Simulation summary

Compound; Symmetry; Case; Method; Minimum optical phonon frequency ω_min at the Γ point (imaginary modes negative) [cm^-1]
K₂ZnSe₂; Ibam; same cell size and shape as K₂ZnTe₂; GGA-PBEsol; 40.71
NaH₂N; P4̄2₁m; -; DFT-LDA; 153.8